r2SCAN run on NbSi2 in P6222, #180, Au diffusing by the vacancy mechanism, on the Si sublattice, in a pair with one Si vacancy finished: Bader atomic charge of gold in the transition-state configuration = -1.06 e, Au magnetic moment at the saddle point = 0 Bohr magnetons, relaxation volume at the saddle point = 7.6 Å3, minimum Au-Si distance at the transition state = 2.57 Å, minimum Au-Nb distance at the transition state = 2.71 Å
r2SCAN run on In-Ga-O in the amorphous phase (In:Ga at. ratio 1:2), O atom (neighbours Ga at 1.86 Å (which has 5 O), Ga at 1.93 Å (5 O), In at 2.44 Å (6 O); 2.87 Å from the defect) at an O vacancy (charge +2; the missing O was bonded to 1 In and 2 Ga; nearest metals Ga at 2.1 Å, Ga at 2.4 Å, Ga at 2.8 Å, In at 3.2 Å and Ga at 3.4 Å) (remark: not checked against measurements; a learned potential made the glass; includes a lasting rearrangement of the glass; without the cell's charged background, about 0.2 eV higher per unit of positive charge; with the core hole its sign may differ) finished: O 1s BE shift (initial state only) vs. mean O BE of the defect-free film = -0.42 eV, initial-state O 1s core-level binding energy shift relative to the same atom in the defect-free structure = -0.36 eV
r2SCAN run on In-Ga-O in the amorphous phase (In:Ga at. ratio 1:1), O atom (bonded to 1 In and 2 Ga; 2.79 Å from the defect) at interstitial H (charge +1; as a hydroxyl; nearest metals Ga at 2.4 Å, Ga at 2.4 Å, In at 2.8 Å, In at 2.9 Å and Ga at 3.0 Å) (remark: such values missed their lab check; a learned potential made the glass; includes a lasting rearrangement of the glass) finished: ¹⁷O C_Q = -4.35 MHz, quadrupole asymmetry parameter η = 0.45
r2SCAN run on V2AlC in P63/mmc, #194, N bound to the C vacancy, N coordinated by 6 V, vacancy formation energy included, N from NH3 releasing H2, removed C referenced to elemental C (remark: not checked against measurements) finished: heat of solution without zero-point correction = -0.23 eV, dissolution energy including zero-point vibrational energy = -0.64 eV
ωB97M-V/SMD//B3LYP-D4 run on the aqueous cleavage of the Si-N bond of Si(NH2)F2-N(SiH3)2 (a cluster model of silicon nitride) by OH⁻ with N(CH3)4⁺, 3 further explicit waters, etchant at 1 mol/L, its parts already together, an alternative to the lowest path found, associative path (remark: this method missed its lab check; ωB97M-V's Si-N barriers are far below those from measured etch rates) finished: overall free-energy barrier ΔG‡ (25 °C, largest climb from the reactants or any earlier minimum) = 65.1 kJ/mol
HSE06 ΔSCF on r2SCAN geometries run on amorphous In-Ga-Zn oxide (In:Ga:Zn = 1:4:1), O atom (neighbours Ga at 1.88 Å (which has 4 O), Ga at 1.90 Å (4 O), Ga at 1.95 Å (2 O); 3.16 Å from the defect) at an O vacancy holding one H (charge -1; as H on metal; the missing O was bonded to 3 Ga; nearest metals Ga at 1.5 Å, Ga at 2.1 Å, Ga at 2.4 Å, Ga at 3.7 Å and Ga at 3.8 Å) (remark: not checked against measurements; a learned potential made the glass; metals trap two of the electrons, and in HSE06 such forms are almost never as stable as charge +1; without the cell's charged background, about 0.2 eV higher per unit of positive charge) finished: core-electron binding energy shift ΔCEBE of O 1s from the O mean in the defect-free film = 0.16 eV
optB88-vdW//rev-vdW-DF2 run on reaction Rh(EtCp)(chd)* → Rh(chd)* + (EtCp)* on Rh(111) precovered with 7.6 CO per nm², 1.57 nm² cell, chd: 1,3-cyclohexadiene (remark: the same calculation in rev-vdW-DF2 missed its lab check on clean surfaces' barriers; a lower path may have been missed; any barrier to entering the layer is left out; DFT didn't follow the whole path) finished: apparent activation energy relative to the gas-phase reactant = -1.86 eV
r2SCAN run on orthorhombic ZrO2 (Pbcn, nonpolar) doped with 6.25 cation% La and 3.12 anion% Cl, fully relaxed Zr30La2O62Cl2 supercell, one special quasi-random structure (remark: not checked against measurements) finished: shortest lattice parameter of the pseudocubic cell = 5.086 Å, pseudocubic lattice parameter b_pc, with a_pc ≤ b_pc ≤ c_pc = 5.268 Å, maximum pseudocubic lattice parameter = 5.648 Å
HSE06 on r2SCAN+rVV10 geometries run on wurtzite ZnO with Cd on 8.33% of the cation sites, (0001) film at -2% biaxial strain, one quasi-random Zn44Cd4O48 cell (remark: this method missed its lab check) finished: theoretical energy gap (counting any defect levels) = 2.32 eV
ωB97M-V/SMD//B3LYP-D4 with no outer waters run on aqueous conversion of [Zr(C4H5NO4)(OH)2(H2O)2] (pentagonal bipyramidal, singlet, ligand bound by 1 amine N and 2 carboxyl O) to [Zr(C4H5NO4)(OH)2(H2O)3] (dodecahedral, singlet, ligand bound by 1 amine N and 2 carboxyl O), balanced by liquid water; ligand, in any protonation state: iminodiacetate (remark: not checked against measurements) finished: ΔG⦵ at 25 °C = 19.2 kJ/mol
r2SCAN + one-dimensional multiphonon theory with HSE06 coupling run on quartz (SiO2) in P3221, #154, nearest-neighbor V_O–Mg_Si pair, total spin moment of 0 μB in the 0 charge state and 1 μB in the -1 charge state, with a metastable structure in the 0 charge state (remark: it has rearranged away from the named sites; the carrier changes its orbital on the way; one vibration describes it poorly; other routes probably dominate; such values missed their lab check badly, and real capture can be far faster) finished: hole capture cross-section σ_p at 300 K via direct multiphonon emission, defect charge q = -1 before capture = 5.3e-17 cm²
dielectric-dependent r2SCAN hybrid on r2SCAN geometries run on GaAs in F-43m, #216, C dopant on the Ga sublattice at the As-core Lomer dislocation (pure edge), Burgers vector 1/2⟨110⟩, line along ⟨110⟩, glide plane (001), core structure: 5/7 ring, one defect per 16.0 Å of line (remark: the same calculation in r2SCAN missed its lab check in Si; includes the potential of a charged line, which depends on the cell; the crystal between the cell's cores is strongly sheared) finished: defect–dislocation binding energy for q = +1, positive for attraction = 1.17 eV
r2SCAN run on amorphous In-Ga-Zn-O (In:Ga:Zn = 3:1:1), O vacancy holding one H (charge +1) (remark: not checked against measurements; a learned potential made the glass; with the core hole its sign may differ; some sites include a lasting rearrangement of the glass) finished: site-to-site 1σ variation in the initial-state O 1s CLS for 24 sites, each an average over O within 4 Å of the defect, relative to the same atoms without the defect = 0.08 eV
r2SCAN+rVV10//rev-vdW-DF2 run on Al(C2H5)(CH3O)/D0_23-ZrAl3(110) (Al-terminated) (remark: the same calculation in rev-vdW-DF2 missed its lab check) finished: formation energy ΔE_f with respect to solid aluminum and gaseous CH4, H2O and H2 = 0.24 eV
r2SCAN+rVV10 run on clean MgO(100) surface, ligand transfer O* + Hacnac → O-H* + acnac* (acnac = 4-iminopent-2-en-2-olate), which hands acnac to a top Mg atom (originally bonded to 5 O), lateral cell area of 1.41 nm² (remark: not checked against measurements; the ligand ends on another atom) finished: ΔE from the separated reactants to the product = -0.88 eV
harmonic transition-state theory on RPBE//rev-vdW-DF2 run on elementary step Si2H6* → SiH3SiH2* + H* on Cl-covered Ru(0001) with 5.9 preadsorbed Cl atoms per nm², simulation cell of 1.02 nm² in the surface plane finished: log10(s_r) at 300 °C, with s_r the reactive sticking coefficient without blocking by the layer = 0.0